Computed values

tetragonal Be3Ni6Si (space group P4/mmm), ion: Ni, by: vacancy / the learned potential PET-MAD (on structures that it relaxed and DFT didn't) / activation energy for Ni vacancy hopping (machine-learned force field): 0.86 eV
cubic CdTh3N (space group Pm-3m) / r²SCAN / E_form: -0.71 eV atom⁻¹